{"formula": "PtCu5Co4", "sg": "P3m1", "xc": "PBEsol", "total magnetic moment per atom [μB per atom]": 0.64}
{"formula": "CoCu2In4", "sg": "R-3m", "xc": "AM05", "total magnetic moment per atom [μB per atom]": 0.11}
{"formula": "tetragonal Fe4Co3Ni", "sg": "I4/mmm, No. 139", "xc": "N12", "total magnetic moment per atom [μB per atom]": 2.00}
{"formula": "MgMnTeO6", "sg": "P312", "case": "at 4 GPa", "xc": "LDA", "remark": "not the ground state", "total magnetic moment per atom [μB per atom]": 0.33}
{"formula": "tetragonal Fe3Ir", "sg": "P4/mmm, No. 123", "case": "(001) plane strained biaxially by +3.6%", "xc": "LDA", "total magnetic moment per atom [μB per atom]": 2.15}
{"formula": "Ti2MnFeIr2Al2", "sg": "P-4m2", "xc": "HSE06", "remark": "doubtful: the run may have ended in a false, metastable or unconverged electronic or spin state", "total magnetic moment per atom [μB per atom]": 0.12}
{"formula": "ZrFeCo4", "sg": "F-43m", "case": "-3.6% biaxial strain in the (001) plane", "xc": "r²SCAN", "total magnetic moment per atom [μB per atom]": 1.44}
{"formula": "tetragonal WCo8", "sg": "I4/mmm, No. 139", "xc": "WC", "total magnetic moment per atom [μB per atom]": 1.03}
{"formula": "monoclinic SrMnNiGe2", "sg": "C2, No. 5", "xc": "PBEsol", "total magnetic moment per atom [μB per atom]": 0.30}
{"formula": "monoclinic FeCo6Ga3", "sg": "P2_1/m, No. 11", "case": "-1.5% [100] uniaxial strain", "xc": "HSE06", "total magnetic moment per atom [μB per atom]": 1.19}
{"formula": "tetragonal ZrCrPt6", "sg": "P4/mmm, No. 123", "case": "constrained to the VCrPt6 lattice", "xc": "BEEF-vdW", "total magnetic moment per atom [μB per atom]": 0.36}
{"formula": "hexagonal MnNiGe", "sg": "P6_3/mmc, No. 194", "case": "up-down-up-down spin configuration", "xc": "r²SCAN", "total magnetic moment per atom [μB per atom]": 0.00}